Simulation summary

When tetragonal PtFe5 [P4/mmm, no. 123] is calculated with r²SCAN, the mean atoms-in-molecules (AIM) basin volume for Fe is 11.4 Å^3 and the mean atoms-in-molecules (AIM) basin volume for Pt is 18.1 Å^3.

When rhombohedral MgAgF3 [R-3, no. 148] is calculated with r2SCAN shifted to the HSE06 gap, the threshold energy for direct absorption of 1 per micrometer is 4.68 eV, the computed absorption onset relative to the band gap is 0.69 eV, the threshold energy for direct absorption of 10 per micrometer is 7.03 eV, the optical absorption coefficient for vertical transitions at a wavelength of 589 nm is 0.00 per μm and the η_max of an ideal 0.5 μm thick solar cell (direct transitions only) is 0.0 %.

We ran r²SCAN on orthorhombic ZnAuMg [Cmcm, no. 63] and found that its Zn quadrupolar coupling magnitude is 23.9 MHz and its highest-frequency Zn NQR line is 7.15 MHz.

When orthorhombic ErSi [Pnma, no. 62] is calculated with r²SCAN, the nearest-neighbour Si–Si distance is 2.47 Å and the first-neighbor distance r(Er–Si) is 2.91 Å.

We ran r²SCAN on tetragonal Al9HfY2 [P4/mmm, no. 123] and found that its real dielectric function ε1(633 nm) is 5.4 and its ε″(633 nm) is 24.

When monoclinic TaFeKS3 [P2_1/m, no. 11] is calculated with HSE06, the computed smallest direct gap is 0.90 eV.

When triclinic Cr2ZnF12 [P-1, no. 2] is calculated with r2SCAN+U+rVV10, the band gap pressure coefficient is -24.8 meV/GPa, the computed dE_g/d ln V is 0.67 eV, the computed volume deformation potential of the minimum direct band gap is 0.91 eV, the d ln μ/d ln V of the magnetic moment μ is 0.00 and the modulus of hydrostatic compression is 27.2 GPa.

When tetragonal ZnRa2N2 [I4/mmm, no. 139] is calculated with r²SCAN, the ab-plane hole mass is 0.66 m0 and the effective hole mass along the crystallographic c axis is 1.8 m0.